DFT results

Q: What does r²SCAN give for BaVNiP₂ [I-4m2] ((110)-plane biaxial strain: +1.6%)?
A: The net spin moment is 0.21 μ_B/atom.

Task: estimate the r²SCAN result for ordered Ga₀.₂₅Al₀.₇₅Sb [Pmm2].
Answer: V/N 29.3 Å³/atom

Q: What does r²SCAN give for Cu2HgPbSSe3 [Cm]?
A: The enthalpy of formation is -0.28 eV/atom.

Q: What does GW (G₀W₀@HSE06) give for NaAgF₆ [R-3] (under uniaxial strain of -1% in the [1-100] direction)?
A: The calculated E_g is 6.05 eV.

Task: estimate the r²SCAN result for ordered GeS₀.₅Se₀.₅ [I4₁/amd].
Answer: volumetric mass density 5.088 g/cm3, mean NN distance 2.698 angstrom, cell length a 5.514 angstrom, c lattice constant 11.00 angstrom and mean Ge-site bond distance (CN = 6) 2.756 angstrom

Task: estimate the rVV10 result for SnGe₃SeTe₃ [Pm] (under biaxial strain of -1.5% in the (001) plane, other dimensions fixed) (remark: doubtful: the gap is so narrow that the bands may be crossed or inverted).
Answer: calculated E_g 0.13 eV

Task: estimate the HSE06 result for ThCr2Si2-type SrCo₂Si₂ (under biaxial strain of +1% in the (001) plane, other dimensions fixed).
Answer: lowest zone-center optical phonon frequency (negative if imaginary) 148.9 cm^-1

Q: What does PET-OMat-S+D3(BJ) (machine-learned potential) give for CrAs₂ (chromium diarsenide) [P-6m2]?
A: The elastic stiffness constant C44 is 60.42 GPa, the VRH Poisson's ratio is 0.295, the aggregate compressional wave velocity V_P is 4.606 km/s, the transverse elastic wave velocity in the polycrystal is 2.483 km/s and the Debye temperature from elastic wave velocities is 323.3 K.

Q: What does GGA-PBEsol give for ordered Sn₀.₂₅Ge₀.₇₅S₂ [P-4]?
A: The calculated E_g is 2.20 eV.

Task: estimate the MACE-MPA-0 (machine-learned potential) result for MoPd [Pmma].
Answer: enthalpy of formation 0.00 eV/atom

Q: What does GGA-PBEsol give for Ru3Mo3Al2 [R32]?
A: The V/N is 14.3 Å³/atom.

Task: estimate the r²SCAN result for BiGaO3 [Cm] (at 3 GPa) (remark: without LO-TO splitting).
Answer: highest phonon wavenumber at q = 0 (without LO–TO splitting) 663 cm^-1

Task: estimate the HSE06+D3 result for ScSeF [C2/m] (+0.75% biaxial strain in the (001) plane).
Answer: calculated smallest direct gap 2.717 eV, E_strain 0.643 meV/atom and half-trace of the in-plane stress tensor (compression negative) 0.911 GPa

Task: estimate the GGA-PBEsol result for Zr4Nb3VW4 [P2/m].
Answer: calculated E_g 0.00 eV

Task: estimate the GGA-PBEsol result for BaAu₂Sn₂ [I4/mmm].
Answer: elastic stiffness constant C33 88.79 GPa, elastic stiffness constant C44 31.00 GPa, VRH Poisson's ratio 0.349, aggregate compressional wave velocity V_P 3.161 km/s, transverse elastic wave velocity in the polycrystal 1.523 km/s and Debye temperature from elastic wave velocities 172.6 K

Q: What does MACE-MPA-0 (machine-learned potential) give for CsYRuH₆ [F-43m] (remark: without LO-TO splitting)?
A: The highest phonon wavenumber at q = 0 (without LO–TO splitting) is 1740 cm^-1.